First-principles data

r2SCAN+rVV10 predicts that Hf0.5Zr0.5O2 (Pbcn, No. 60) with Sn substituting on 6.25% of the cation sites plus uncompensated vacancies on 3.12% of the O sublattice (zero stress, one Hf15Zr15Sn2O62 special quasirandom structure (SQS)) has an ECN of O of 2.9 and a mean bond length at O sites of 2.085 Å.

r2SCAN+rVV10 predicts that magnesium-doped Hf0.5Zr0.5O2 in the polar Pca2_1 phase, Mg on 6.25% of cation sites with compensating V_O on 3.12% of O sites ((111)-oriented film at 0% biaxial strain, single Hf15Zr15Mg2O62 special quasirandom structure) has an ECN of O of 3.4 and a mean bond length at O sites of 2.129 Å.

r2SCAN+rVV10 predicts that monoclinic P21/c ZrO2 co-doped with Y (3.12%) and Ta (3.12%) on the cation sublattice (zero stress, one Zr30YTaO64 special quasirandom structure (SQS)) has an ECN of O of 3.4 and a mean bond length at O sites of 2.141 Å.

r2SCAN+rVV10 gives Ce-doped antipolar orthorhombic Pbca Hf0.5Zr0.5O2 with 6.25% of the cation sites occupied by Ce (Hf15Zr15Ce2O64 SQS supercell, one configuration, matched to the polar phase's (001) plane at 0% biaxial strain, own lowest-energy orientation) an ECN of O of 3.4 and a mean bond length at O sites of 2.147 Å.

r2SCAN+rVV10 gives Ge-doped antipolar orthorhombic Pbca Hf0.5Zr0.5O2 with 3.12% of the cation sites occupied by Ge (zero stress, one Zr16Hf15GeO64 special quasirandom structure (SQS)) an ECN of O of 3.4 and a mean bond length at O sites of 2.131 Å.

r2SCAN+rVV10 predicts that Al,Ta-codoped polar orthorhombic HfO2 (Pca2₁) with 3.12% Al and 3.12% Ta on the cation sites (zero stress, one Hf30AlTaO64 special quasirandom structure (SQS)) has an ECN of O of 3.4 and a mean bond length at O sites of 2.119 Å.

r2SCAN+rVV10 predicts that zinc-doped Hf0.5Zr0.5O2 in the polar Pca2_1 phase, Zn on 6.25% of cation sites with compensating V_O on 3.12% of O sites (zero stress, one Hf15Zr15Zn2O62 special quasirandom structure (SQS)) has an ECN of O of 3.4 and a mean bond length at O sites of 2.128 Å.

r2SCAN+rVV10 gives monoclinic (P21/c) Hf0.5Zr0.5O2 with La on 6.25% of the cation sites and compensating vacancies on 1.56% of the O sites (stress-free, one quasi-random Hf15Zr15La2O63 cell) an ECN of O of 3.4 and a mean bond length at O sites of 2.141 Å.